First-principles data

When the N$_\text{P}$-O$_\text{P}$ complex in cubic InP (F$\bar{4}$3m) (charge 0, spin 1/2, about Cs symmetry, nucleus: P with 4 In at 2.55 to 2.60 Å, 4.44 Å from the atom with the most spin, mean of 2 alike) is calculated with DD-PBE0 on HSE06 geometries (remark: the isotropic part lacks core polarization), the isotropic ³¹P hyperfine coupling constant is 51.2 MHz and the anisotropic part of the ³¹P hyperfine tensor, (A∥ − a$_{iso}$)/2 is 4.32 MHz.
We ran HISS + transition-state theory with a kT/h prefactor on an intact Si-O bond near the interface of HfO$_{2}$/SiO$_{2}$ on Si(110) (1.0 Å into the amorphous SiO2 from interface 1, the upper (110) face of Si against SiO2, total charge 0, reaction: among the atoms of Si-O + H2, a step that breaks H-H and forms O-H and Si-H) (remark: one path at one site in one model; a more direct path may be much lower; may include a change elsewhere in the stack; the reactants have a lower arrangement; not checked against measurements) and found that its base-10 logarithm of the zero-point-corrected forward rate in s⁻¹ at 125 °C is -7.9 and its base-10 logarithm of the zero-point-corrected forward rate in s⁻¹ at 400 °C is 0.8.
We ran harmonic transition-state theory on optB88-vdW//rev-vdW-DF2 on the reaction AlCpI2* → AlI2* + (Cp)* on Al/Cu-terminated η2-CuAl(001) (axes b < c < a) (remark: the same calculation in rev-vdW-DF2 missed its lab check on barriers; an adsorbate's ring lies on the surface, and has nearly left its metal) and found that its log10(k$_{1}$/s⁻¹), forward step, T = 200 °C is 1.9, its log10(k$_{1}$/s⁻¹), forward step, T = 300 °C is 3.9 and its log10(k$_{1}$/s⁻¹), forward step, T = 400 °C is 5.3.
When C$_{2}$H$_{4}$ adsorption on GaN(0001) covered by OH on 0.75 and H$_{2}$O on 0.25 of the top Ga atoms (0.95 intact molecules per nm²) is calculated with RPBE-D3//r2SCAN+rVV10 (remark: not checked against measurements; the slab has an unscreened polarization field; the surface is metastable, as it has a lower form), the adsorption energy (negative if bound) is -0.28 eV.
We ran r2SCAN+rVV10 on the etch step (*Si)GeCl3 + *Si-Cl → *Si-*Si + GeCl4(g), where the two that stay were already bonded before the step (GeCl4 leaving, with a neighbour's Cl; once the site has reacted with 2 HCl) on Si$_{0.5}$Ge$_{0.5}$(100)-2×1 with one Cl saturating the dangling bond of each dimer atom (initial coordination shell of the reacting Ge: 3 Cl at 2.15, 2.16 and 2.16 Å plus 1 Si at 2.45 Å, scissile bond 2.45 Å, supercell area 1.22 nm²) (remark: not checked against measurements; includes the strain of a crowded layer; may include the relief of strain in an etched pit; one random arrangement of the alloy) and found that its ΔE$_{rxn}$ to the adsorbed (pre-desorption) products is 1.36 eV.
When oxygen interstitial near the heterointerface of an amorphous Al$_{2}$O$_{3}$ film on amorphous SiO$_{2}$ (interface 1, 3.4 Å into a-Al$_{2}$O$_{3}$, charge +1: bonded to 1 O + 1 Si, charge -2: bonded to 2 Si) is calculated with TASK (remark: one site in one model; a metastable level in HSE06; the defect moves or rebonds away from this site; its depth differs with its charge; the same calculation in HSE06 missed its lab check), the E$_{t}$ − E$_{v}$ (0/-1), a-Al$_{2}$O$_{3}$ is 1.92 eV.
We ran r2SCAN meta-GGA on an O atom (bonded to 3 In and 1 Zn; 3.85 Å from the defect) at interstitial H (charge +1; as a hydroxyl; nearest metals In at 2.3 Å, In at 2.6 Å, In at 2.7 Å, In at 2.9 Å and In at 3.3 Å) in amorphous In-Ga-Zn oxide (In:Ga:Zn = 3:1:1) (remark: such values missed their lab check; a learned potential made the glass; includes a lasting rearrangement of the glass) and found that its oxygen-17 quadrupolar coupling C_Q is -1.44 MHz and its quadrupolar asymmetry parameter η$_{Q}$ is 0.75.
When the reaction Ir(EtCp)(chd)* + O* → Ir(cyclo[C(CH2CH2)CHCHCHCH])(chd)* + OH* on Ir(100) (chd: 1,3-cyclohexadiene) is calculated with harmonic transition-state theory on rev-vdW-DF2 (remark: this method missed its lab check on barriers; an adsorbate's ring lies on the surface, and has nearly left its metal), the log10 of the reverse rate constant in s⁻¹ at 300 °C, per site at unit coverages is -30.1.
We ran HSE06 on r2SCAN geometries on a Zn atom (bonded to 4 O; 2.97 Å from the defect) at interstitial H (charge +1; as a hydroxyl; nearest metals Zn at 2.3 Å, Zn at 2.4 Å, Zn at 2.6 Å, In at 2.8 Å and Zn at 3.0 Å) in a-InGaZnO (In:Ga:Zn = 5:1:3) (remark: such values missed their lab check; a learned potential made the glass) and found that its ⁶⁷Zn quadrupolar coupling constant C_Q is 26.4 MHz.
When an ordered monolayer of the aminosilane C12H29NSi (O-H* + R-SiMe2(NMe2) → O-SiMe2R* + HNMe2, R = octyl) on Si(111), with one OH on each top Si atom (molecules packed at 2.61 per nm², 1 to a cell) is calculated with rev-vdW-DF2 (remark: not checked against measurements), the per-molecule reaction energy ΔE$_{r}$ (from the uncoated surface and gaseous reactant, ΔE$_{r}$ < 0 favorable) is -1.26 eV and the reaction energy per unit area relative to the uncoated surface and gas-phase molecules (negative = favorable) is -3.3 eV/nm².
When NO adsorbed on amorphous HfO$_{2}$ with 6.7 F per nm² (0.84 intact molecules per nm²) is calculated with r2SCAN+rVV10 (remark: one small patch, and a learned potential made the glass; the surface is metastable, as it has a lower form), the shortest N(adsorbate)-Hf(surface) bond length is 2.52 Å and the maximum adsorption-induced N–O bond length change is -0.010 Å.
When the gas-phase insertion Pt(MeCp)(CH3)3 + SiF2 → Pt(SiF2CH3)(MeCp)(CH3)2 is calculated with transition-state theory with Eckart tunneling on r2SCAN-D4//ωB97X-D3(BJ) (remark: the same calculation in ωB97M-V missed its lab check on rates; a far lower saddle may exist; may be far slower at low pressure), the base-10 logarithm of the limiting high-pressure rate constant k$_{∞}$ in cm³ molecule⁻¹ s⁻¹ at 100 °C is -26.2, the base-10 logarithm of the limiting high-pressure rate constant k$_{∞}$ in cm³ molecule⁻¹ s⁻¹ at 200 °C is -23.9, the base-10 logarithm of the limiting high-pressure rate constant k$_{∞}$ in cm³ molecule⁻¹ s⁻¹ at 300 °C is -22.3 and the base-10 logarithm of the limiting high-pressure rate constant k$_{∞}$ in cm³ molecule⁻¹ s⁻¹ at 400 °C is -21.2.
We ran ωB97X-D3(BJ) on the product complex of the gas-phase protolysis Pt(MeCp)(CH3)3 + PH3 → Pt(CH3)3(PH2) + MeCpH (singlet; MeCpH: 1-methylcyclopentadiene) and found that its ΔS with respect to the free reactants at 298 K and 1 bar is -163.3 J/(mol K), its r(C–P) for the extra bond linking the two reactants is 4.49 Å, its order of the additional carbon-phosphorus bond between the two reacting species from Mayer analysis is 0.15 and its sum of Hirshfeld charges on the atoms of the first reactant is 0.19 e.
We ran RPBE//rev-vdW-DF2 on the reaction Ti(CH3)Cl3* + Al* → Ti(CH3)Cl2* + AlCl* on Al-terminated Al3Ti(110) and found that its E$_{act}$ vs. separately adsorbed reactants is 0.79 eV.
We ran PBEsol on r2SCAN geometries on an extra Sb atom in amorphous Ru46W28N26 (relaxed from the largest voids, mean over sites) (remark: not checked against measurements; a learned potential made the glass; an estimate, as the glass settled further at some sites) and found that its E$_{sol}$ (ref. bulk Sb) is 0.59 eV.
We ran r2SCAN meta-GGA on Cd$_\text{Ta}$ in orthorhombic N$_{5}$Ta$_{3}$ (occupying 8f with 6 N neighbours at an average 2.09 Å) (remark: this charge state isn't settled) and found that its Q$_{Bader}$(Cd), q = +3 is 1.15 e, its Q$_{Bader}$(Cd), q = 0 is 1.21 e and its Q$_{Bader}$(Cd), q = -3 is 1.19 e.
We ran HSE06 hybrid DFT on Ba on Zr's site in monoclinic ZrO2 (P21/c) (charge -1, spin 1/2, about C1 symmetry, nucleus: Zr with 7 O at 2.05 to 2.23 Å, 2.19 Å from the atom with the most spin) (remark: this charge is never the stable one) and found that its quadrupole interaction constant eQV_zz/h for zirconium-91 is 21.5 MHz, its electric field gradient asymmetry parameter is 0.78, its spin density integrated over the atom's Voronoi cell is -0.007 electrons, its atomic s spin population ρ$_{s}$ (PAW sphere) is -0.001 electrons, its local p-channel spin population (PAW-sphere projection) is -0.001 electrons and its integrated d spin density inside the atomic PAW sphere is -0.005 electrons.
When the aqueous oxidation of the Si-Si bond of SiF3-SiH2SiH3 (a cluster model of silicon) by peracetic acid (3 further explicit waters, etchant at 1 mol/L, multistep oxidation) is calculated with ωB97M-V/SMD//B3LYP-D4 (remark: this method missed its lab check), the ΔE$_{el}$(separated reactants → reactant complex) is -31.5 kJ mol⁻¹, the ΔE$_{elec}$ of TS1 (Si–O formation, H transfer) vs. separated reactants is -20.6 kJ mol⁻¹, the E$_{el}$(adduct intermediate) − E$_{el}$(separated reactants) is -37.6 kJ mol⁻¹, the electronic energy of the second transition state relative to the separated reactants (2 Si-O bonds form, Si-Si breaks and O-O breaks) is -8.0 kJ/mol and the relative electronic energy of the product complex (separated reactants set to zero) is -590.2 kJ mol⁻¹.
When an ordered monolayer of the carboxylic acid C13H26O2 (R-COOH → RCOO* + ½ H2, R = dodecyl) on bare Al(111) (3.63 molecules per nm², 1 per cell) is calculated with rev-vdW-DF2, the N$_{gauche}$ in the tails is 0 per cell, the average number of bonds between adsorbate and surface, N$_{b}$ is 2 per molecule and the mean d(O_mol–Al_surf) is 1.92 Å.
We ran HSE06 on r2SCAN geometries on an O atom (bonded to 1 Ga and 3 Zn; to 3 Zn without the defect; 3.99 Å from the defect) at an O vacancy with one H 3.9 Å away (charge -1; as H on metal; the missing O was bonded to 1 Ga and 3 Zn; the metals nearest to the vacant site are Zn at 1.5 Å, Zn at 1.6 Å, Zn at 1.8 Å, Zn at 2.0 Å and Zn at 3.3 Å) in amorphous ternary oxide containing gallium and zinc in a mole ratio of 1 to 2 (remark: such values missed their lab check; a learned potential made the glass; metals trap two of the electrons, and in HSE06 such forms are almost never as stable as charge +1) and found that its oxygen-17 quadrupolar coupling C_Q is 2.74 MHz.
When phosphorus trapped by the nitrogen vacancy in NTa$_{2}$ (P$\bar{3}$1m) (lowest-energy N site, P coordinated to 6 Ta) is calculated with r2SCAN meta-GGA (remark: rough, from a coarse k-mesh), the relaxation volume ΔV$_{rel}$ is 12.0 Å3.
We ran HSE06 + transition-state theory with a kT/h prefactor on a vacant oxygen site near the boundary between (11$\bar{2}$0)-oriented ZnO and its amorphous Al$_{2}$O$_{3}$ overlayer (3.8 Å into the ZnO from interface 1, total charge 0, reaction: the O vacancy + H2 → 2 H on its cations) (remark: one path at one site in one model; not checked against measurements) and found that its base-10 logarithm of the zero-point-corrected forward rate in s⁻¹ at 125 °C is 10.4, its base-10 logarithm of the zero-point-corrected forward rate in s⁻¹ at 400 °C is 11.6, its decadic logarithm of the ZPVE-corrected rate constant of the reverse reaction in s⁻¹ at 125 °C is -7.6 and its decadic logarithm of the ZPVE-corrected rate constant of the reverse reaction in s⁻¹ at 400 °C is 1.0.
When a C atom (bonded to 2 H, O and C; C-O 1.44 Å, C-C 1.51 Å; one of 2 alike) of intact adsorbed Si(OEt)4 on Mo(110) with half a monolayer of O adsorbed at three-fold hollows in a (2×1) pattern (0.89 nm⁻² coverage) is calculated with PBEsol ΔSCF on r2SCAN+rVV10 geometries (remark: its lab check passed, but had no case like this; at best metastable, as a reacted form is lower; the hole is probably overscreened in this small cell), the binding energy of the C 1s photoemission line (zero at the Fermi level, calibrated using one measured line) is 286.78 eV.
We ran ωB97M-V/SMD//B3LYP-D4 on the third transition state in the aqueous cleavage of the B-N bond of B(NH2)2-NHB(NH2)2 (a cluster model of boron nitride) by F⁻ (3 further explicit waters, etchant at 1 mol/L, associative path; at this point: B-N breaks) and found that its B-N Wiberg bond order (bond to the leaving group) is 0.23, its central B atomic charge (IAO) is 0.88 e and its q$_{IAO}$(leaving N) is -0.79 e.
We ran r2SCAN meta-GGA on Si_i at the C-terminated core of the 90° Shockley partial of a basal-plane dislocation in CSi (P6$_{3}$mc) (4H polytype, Burgers vector 1/3⟨1-100⟩, line along ⟨11-20⟩, glide plane (0001), core structure: glide set, with the single-period reconstruction, one defect per 12.3 Å of line) and found that its distance from the dislocation core center to the most stable site, q = 0 is 0.3 Å and its ΔV/V (Voronoi) of its most favorable site in the clean core (q = 0) is -3.7 %.
We ran r2SCAN-D4/SMD//B3LYP-D4 on Ge-Si bond breaking by H2O, with assistance from NH$_{3}$, in the water-solvated GeH(SiH$_{3}$)(OH)-SiH$_{3}$ cluster model of SiGe (1 M etchant, 3 more waters treated explicitly, associative channel) (remark: this method missed its lab check; the change with temperature is unreliable; ωB97M-V's barriers for Ge and SiGe are far above those from measured etch rates) and found that its per-bond log10 TST rate (rate in s⁻¹) for 1 M etchant at T = 80 °C is -6.4.
We ran transition-state theory on HSE06-D3(BJ)//r2SCAN+rVV10 with a ωB97M-V cluster correction on the reaction N-H* + TiBr4 → N-TiBr3* + HBr (first ligand exchange) on (0001) face of β-Si$_{3}$N$_{4}$ bearing 6.0 NH$_{2}$ and 6.0 NH per 100 Å² (1.50 nm² surface cell) (remark: r2SCAN+rVV10 missed its lab check on barriers; a lower path may exist) and found that its log_10 r for barrier crossing from the gas phase (r in s⁻¹ per unoccupied site, p = 1 Torr, T = 200 °C) is 1.2, its log_10 r for barrier crossing from the gas phase (r in s⁻¹ per unoccupied site, p = 1 Torr, T = 300 °C) is 1.0, its log_10 r for barrier crossing from the gas phase (r in s⁻¹ per unoccupied site, p = 1 Torr, T = 400 °C) is 0.8, its log10 of the rate constant of crossing the barrier from an intermediate in s⁻¹, 100 °C is -0.7, its log10 of the rate constant of crossing the barrier from an intermediate in s⁻¹, 200 °C is 2.1 and its log10 of the rate constant of crossing the barrier from an intermediate in s⁻¹, 300 °C is 4.0.
We ran transition-state theory on r2SCAN+rVV10 with PBEsol's prefactor on a single Zn adatom at a close-packed step on vicinal Rh(100) (remark: this method missed its lab check on barriers; the program warned about an electronic state; the slab's magnetism may be an artefact) and found that its adatom jump rate per path on the terrace at 25 °C is 13 s⁻¹, its adatom jump rate per path on the terrace at 100 °C is 2700 s⁻¹, its adatom jump rate per path on the terrace at 250 °C is 1.2e+06 s⁻¹ and its adatom jump rate per path on the terrace at 400 °C is 3.4e+07 s⁻¹.
When an ordered monolayer of the thiol C10H5F17S (R-SH → RS* + ½ H2, R = 1H,1H,2H,2H-perfluorodecyl) on bare tetragonal W2N(001), of the β-Mo2N type is calculated with r2SCAN+rVV10 on rev-vdW-DF2 geometries (remark: not checked against measurements; the uncoated surface has a lower, rebuilt form; a small difference, which magnifies errors), the incremental reaction energy per added molecule (2.18 → 2.73 nm⁻², negative if exothermic) is -3.4 eV and the incremental reaction energy per added molecule (2.73 → 3.64 nm⁻², negative if exothermic) is -3.2 eV.
We ran r2SCAN meta-GGA on an O atom (bonded to 1 In, 2 Ga and 1 Zn; 3.20 Å from the defect) at interstitial H (charge +1; as a hydroxyl; nearest metals Zn at 2.2 Å, Zn at 2.6 Å, Ga at 2.7 Å, Ga at 2.8 Å and In at 2.9 Å) in a-InGaZnO (In:Ga:Zn = 1:2:1) (remark: such values missed their lab check; a learned potential made the glass) and found that its oxygen-17 quadrupolar coupling C_Q is -1.98 MHz and its quadrupolar asymmetry parameter η$_{Q}$ is 0.52.
When Ga-site-doped GaAs (F-43m) with 6.9×10²⁰ Ca atoms per cm³ (3.12% of that sublattice) (non-SOC calculation, ordered array of neutral impurities, host at its undoped r2SCAN lattice constants) is calculated with r2SCAN meta-GGA (remark: the same calculation in HSE06 missed its lab check), the theoretical ΔE$_{g}$ on doping (host-like band edges) is -0.012 eV.
We ran rev-vdW-DF2 on bond cleavage in adsorbed SiBr$_{3}$N(CH$_{3}$)$_{2}$ yielding SiBr$_{2}$N(CH$_{3}$)$_{2}$* + Br* on the Mo/Si termination of tetragonal MoSi$_{2}$(110) (remark: further bonds break past the saddle) and found that its transition-state Si–Br bond length for the bond being broken is 3.75 Å, its imaginary frequency of the transition state (magnitude, rigid slab) is 16 cm⁻¹, its Bader charge on the adsorbate in the transition state (net) is -0.90 e and its zero-point energy correction to the forward activation energy is 0.02 eV.